Simulation summary

ZnSnS3 in P3m1, initial space group Cm by HSE06@PBE → computed Eg 1.40 eV
YScN2 in C2/m by r2SCAN → computed minimum direct energy gap 0.997 eV
ZnSiN2 in P3m1, +1.6% axial strain in the [1-100] direction by PET-OMAD-S (machine-learned potential) → lowest zone-centre optic mode frequency (negative when imaginary) 153.4 cm⁻¹
Cu2CoMnO4 in I-4m2 by MACE-MPA-0 (machine-learned potential) (remark: doubtful: it relaxed to a cell whose proportions differ from the given one's by over 8%) → V/N 10.5 Å^3/atom